Computed values

When the Sc-Fe pair (Sc_Ga–Fe_Ga) in hexagonal GaN (charge 0, spin 5/2, about C1 symmetry, nucleus: N with 3 Ga at 1.94 to 1.95 Å and 1 Fe at 1.97 Å, 1.97 Å from the atom with the most spin, mean of 2 alike) is calculated with HSE06, the p-orbital spin population in the atom's PAW sphere is 0.096 electrons.

When Sc on Hf's site next to Zr on Hf's site in monoclinic HfO2 in P21/c (charge 0, spin 1/2, about C1 symmetry, nucleus: O with 3 Hf at 2.03 to 2.16 Å, 2.76 Å from the atom with the most spin) is calculated with HSE06, the p-orbital spin population in the atom's PAW sphere is 0.047 electrons.

We ran HSE06 on the F-S pair (F_i–S_O) in α-quartz SiO2 (charge 0, spin 1/2, about C1 symmetry, nucleus: O with 2 Si at 1.61 to 1.62 Å, 3.19 Å from the atom with the most spin) and found that its p-orbital spin population in the atom's PAW sphere is 0.006 electrons.

We ran HSE06 on the W-Ga pair (W_Hf–Ga_Hf) in HfZrO4 in Pc, No. 7 (polar orthorhombic phase, Hf and Zr in alternate (001) planes, charge -1, spin 1, about C1 symmetry, nucleus: O with 1 W at 2.05 Å, 1 Hf at 2.11 Å and 1 Zr at 2.15 Å, 2.05 Å from the atom with the most spin) and found that its p-orbital spin population in the atom's PAW sphere is 0.017 electrons.

When Al on Si's site next to P on Si's site in Si2N2O in Cmc21 (charge -1, spin 1/2, about C1 symmetry, nucleus: N with 2 Si at 1.69 to 1.70 Å and 1 P at 1.89 Å, 1.89 Å from the atom with the most spin) is calculated with HSE06 (remark: this charge is never the stable one), the p-orbital spin population in the atom's PAW sphere is 0.131 electrons.

When the H-Al pair (H_i–Al_Y) in cubic Y2O3 (charge +2, spin 1/2, on the Y site with 6 O at a mean 2.28 Å, about C1 symmetry, nucleus: O with 3 Y at 2.25 to 2.35 Å, with the most spin) is calculated with HSE06, the p-orbital spin population in the atom's PAW sphere is 0.669 electrons.

We ran HSE06 on a N-on-O substitution in tetragonal ZrSiO4 in I4_1/amd, No. 141 (charge +3, spin 1, about C1 symmetry, nucleus: O with 1 Si at 1.63 Å and 2 Zr at 2.17 to 2.23 Å, 2.95 Å from the atom with the most spin) (remark: this charge is never the stable one; a lower, rearranged state exists) and found that its p-orbital spin population in the atom's PAW sphere is 0.011 electrons.

When Mg on Zr's site next to N on O's site in monoclinic ZrO2 in P21/c (charge +2, spin 1/2, on the O site with 3 Zr at a mean 2.09 Å, about C1 symmetry, nucleus: N with 2 O at 1.31 to 1.36 Å, 1 Mg at 2.03 Å and 1 Zr at 2.63 Å, part of the defect and with the most spin) is calculated with HSE06, the p-orbital spin population in the atom's PAW sphere is 0.397 electrons.

We ran HSE06 on the H-Hf pair (H_i–Hf_Al) in sapphire (Al2O3) (charge -1, spin 1/2, about C1 symmetry, nucleus: O with 4 Al at 1.84 to 1.98 Å, 3.2 Å from the atom with the most spin) and found that its p-orbital spin population in the atom's PAW sphere is 0.007 electrons.

When Co on Hf's site in HfSiO4 in I41/amd (charge -2, spin 3/2, about Cs symmetry, nucleus: O with 1 Si at 1.60 Å and 1 Hf at 2.04 Å, 2.39 Å from the atom with the most spin) is calculated with HSE06, the p-orbital spin population in the atom's PAW sphere is 0.018 electrons.

When a Ca-on-Sn substitution in rutile SnO2 (charge +1, spin 3/2, about Cs symmetry, nucleus: O with 3 Sn at 2.04 to 2.12 Å, 2.8 Å from the atom with the most spin, mean of 2 alike) is calculated with HSE06 (remark: the ground state is unsure), the p-orbital spin population in the atom's PAW sphere is 0.046 electrons.

We ran HSE06 on the F-As pair (F_O–As_Ge) in tetragonal GeO2 (charge +1, spin 1/2, about Cs symmetry, nucleus: O with 2 Ge at 1.86 to 1.94 Å and 1 As at 1.94 Å, 1.94 Å from the atom with the most spin) (remark: this charge is never the stable one) and found that its p-orbital spin population in the atom's PAW sphere is 0.103 electrons.

We ran HSE06 on the Sc-Ca pair (Sc_Al–Ca_Al) in wurtzite AlN (charge +1, spin 1, about Cs symmetry, nucleus: N with 4 Al at 1.86 to 1.91 Å, 2.79 Å from the atom with the most spin, mean of 2 alike) and found that its p-orbital spin population in the atom's PAW sphere is 0.045 electrons.

We ran HSE06 on the N-Ga pair (N_O–Ga_In) in cubic In2O3 (charge +3, spin 1, on the In site with 6 O at a mean 2.19 Å, about C1 symmetry, nucleus: O with 1 Ga at 1.97 Å and 3 In at 2.19 to 2.24 Å, 2.99 Å from the atom with the most spin) (remark: the ground state is unsure) and found that its p-orbital spin population in the atom's PAW sphere is 0.022 electrons.

When the C-Be pair (C_N–Be_B) in h-BN (at the measured lattice, charge +1, spin 1/2, about Cs symmetry, nucleus: N with 3 B at 1.44 to 1.45 Å, 2.48 Å from the atom with the most spin, mean of 2 alike) is calculated with HSE06, the p-orbital spin population in the atom's PAW sphere is 0.019 electrons.

We ran HSE06 on the vacancy-N pair (V_O–N_O) in rock salt MgO (charge +2, spin 1/2, about C2 symmetry, nucleus: O with 6 Mg at 2.09 to 2.12 Å, 3.02 Å from the atom with the most spin, mean of 2 alike) and found that its p-orbital spin population in the atom's PAW sphere is 0.015 electrons.

We ran HSE06 on the Zn-Li pair (Zn_Ga–Li_Zn) in monoclinic InGaZnO4 in P2/m, No. 10 (Ga and Zn ordered in rows, charge +1, spin 3/2, about C1 symmetry, nucleus: O with 1 Ga at 1.92 Å, 1 Li at 2.00 Å and 1 Zn at 2.05 Å, 3.34 Å from the atom with the most spin) and found that its p-orbital spin population in the atom's PAW sphere is 0.669 electrons.

We ran HSE06 on the Li-Fe pair (Li_Ga–Fe_Ga) in β-Ga2O3 (charge +1, spin 3, on the Ga site with 4 O at a mean 1.84 Å and the Ga site with 6 O at a mean 2.00 Å, about C1 symmetry, nucleus: O with 2 Ga at 1.82 to 1.96 Å and 1 Fe at 1.97 Å, 1.97 Å from the atom with the most spin) and found that its p-orbital spin population in the atom's PAW sphere is 0.115 electrons.

We ran HSE06 on the Mg-Ag pair (Mg_Zn–Ag_Zn) in wurtzite ZnO (charge 0, spin 1/2, about C1 symmetry, nucleus: O with 1 Mg at 1.92 Å, 2 Zn at 1.97 to 1.99 Å and 1 Ag at 2.09 Å, 2.09 Å from the atom with the most spin) and found that its p-orbital spin population in the atom's PAW sphere is 0.122 electrons.